Simulation summary

Task: estimate the r2SCAN meta-GGA result for MnFe6B2 in Immm.
Answer: average Bader charge of Mn 0.22 e, average Bader charge of Fe 0.22 e and average Bader charge of B -0.78 e

Task: estimate the r²SCAN+rVV10 result for CsCuZnSe2 in Cmme.
Answer: average Bader charge of Cs 0.80 e, average Bader charge of Cu 0.28 e, average Bader charge of Zn 0.79 e and average Bader charge of Se -0.93 e

Task: estimate the r2SCAN meta-GGA result for Sr3Ga4Si2 in C2/m.
Answer: average Bader charge of Sr 1.36 e, average Bader charge of Ga -0.55 e and average Bader charge of Si -0.94 e

Q: What does r2SCAN meta-GGA give for KGaH2 in Cmcm?
A: The average Bader charge of K is 0.82 e, the average Bader charge of Ga is 0.25 e and the average Bader charge of H is -0.53 e.

Q: What does r²SCAN+rVV10 give for AlAsO3 in R-3?
A: The average Bader charge of Al is 2.60 e, the average Bader charge of As is 1.82 e and the average Bader charge of O is -1.47 e.

Q: What does r2SCAN meta-GGA give for HfPt5Ge in P4/mmm?
A: The average Bader charge of Hf is 2.03 e, the average Bader charge of Pt is -0.55 e and the average Bader charge of Ge is 0.74 e.

Task: estimate the r2SCAN meta-GGA result for Ta2Pd3Pt4 in C2/m.
Answer: average Bader charge of Ta 1.76 e, average Bader charge of Pd -0.29 e and average Bader charge of Pt -0.66 e

Q: What does r2SCAN meta-GGA give for Mg2TeS4 in Fdd2?
A: The average Bader charge of Mg is 1.70 e, the average Bader charge of Te is 1.30 e and the average Bader charge of S is -1.18 e.

Q: What does r2SCAN meta-GGA give for SrFe3Ge2 in P63/mmc?
A: The average Bader charge of Sr is 1.35 e, the average Bader charge of Fe is 0.06 e and the average Bader charge of Ge is -0.77 e.

Task: estimate the r²SCAN+U result for ZnCr3O(PO4)3 in P2_1/m.
Answer: average Bader charge of Zn 1.47 e, average Bader charge of Cr 1.96 e, average Bader charge of P 3.89 e and average Bader charge of O -1.46 e

Task: estimate the r2SCAN meta-GGA result for La4Rh2Cu in Cm.
Answer: average Bader charge of La 1.14 e, average Bader charge of Rh -1.67 e and average Bader charge of Cu -1.21 e

Task: estimate the r²SCAN+rVV10 result for BaAu2SiTe4 in I-42m.
Answer: average Bader charge of Ba 1.43 e, average Bader charge of Au -0.22 e, average Bader charge of Si 0.87 e and average Bader charge of Te -0.47 e

Q: What does r2SCAN meta-GGA give for PdCu2Au in I4/mmm?
A: The average Bader charge of Pd is -0.20 e, the average Bader charge of Cu is 0.31 e and the average Bader charge of Au is -0.42 e.

Task: estimate the r²SCAN+rVV10 result for TlPbYBr6 in P-31c.
Answer: average Bader charge of Tl 0.73 e, average Bader charge of Pb 1.22 e, average Bader charge of Y 2.09 e and average Bader charge of Br -0.67 e

Q: What does r²SCAN+rVV10 give for Cs3CePu2S6 in C2/m?
A: The average Bader charge of Cs is 0.78 e, the average Bader charge of Ce is 1.88 e, the average Bader charge of Pu is 1.84 e and the average Bader charge of S is -1.32 e.

Task: estimate the r2SCAN meta-GGA result for Zr2Ta in C2/m.
Answer: average Bader charge of Zr 0.48 e and average Bader charge of Ta -0.96 e

Task: estimate the r²SCAN+rVV10 result for C14H8N2O9Ru3 in P-1.
Answer: average Bader charge of N -1.28 e, average Bader charge of H 0.03 e, average Bader charge of Ru 0.74 e, average Bader charge of C 0.78 e and average Bader charge of O -1.19 e

Q: What does r2SCAN meta-GGA give for KCuPdO2 in Imma?
A: The average Bader charge of K is 0.82 e, the average Bader charge of Cu is 0.53 e, the average Bader charge of Pd is 0.73 e and the average Bader charge of O is -1.04 e.

Task: estimate the r²SCAN+U result for KMn3FeO8 in Cm.
Answer: average Bader charge of K 0.88 e, average Bader charge of Mn 2.02 e, average Bader charge of Fe 1.93 e and average Bader charge of O -1.11 e

Task: estimate the r2SCAN meta-GGA result for LaSi3 in Cmcm.
Answer: average Bader charge of La 1.39 e and average Bader charge of Si -0.46 e

Q: What does r2SCAN meta-GGA give for CaNi2Si in R-3m?
A: The average Bader charge of Ca is 1.39 e, the average Bader charge of Ni is -0.64 e and the average Bader charge of Si is -0.12 e.

Q: What does r²SCAN+rVV10 give for CsK2Na3I6 in C2/m?
A: The average Bader charge of Cs is 0.78 e, the average Bader charge of K is 0.83 e, the average Bader charge of Na is 0.87 e and the average Bader charge of I is -0.84 e.

Q: What does r2SCAN meta-GGA give for Y2Rh4GaSi3 in P-4m2?
A: The average Bader charge of Y is 1.80 e, the average Bader charge of Rh is -1.30 e, the average Bader charge of Ga is 0.30 e and the average Bader charge of Si is 0.43 e.

Q: What does r2SCAN meta-GGA give for Nb13Pt3 in Amm2?
A: The average Bader charge of Nb is 0.36 e and the average Bader charge of Pt is -1.54 e.